We ran optB88-vdW//rev-vdW-DF2 on CH3Cl(ads) on Ir(111) (remark: the same calculation in rev-vdW-DF2 missed its lab check) and found that its adsorption energy (negative values indicate binding) is -0.59 eV and its E_form (ref. CH4(g), HCl(g), H2(g)) is 0.24 eV. When Se segregated at the Σ9 (221)[1-10] symmetric tilt grain boundary in fcc Cu (solute coverage of one atom per 0.77 nm²) is calculated with RPBE (remark: only its sign in r2SCAN was checked against measurements), the ΔW_sep per solute atom (Rice-Wang), solute at the most stable site of either fracture surface, negative for embrittlement is -1.74 eV.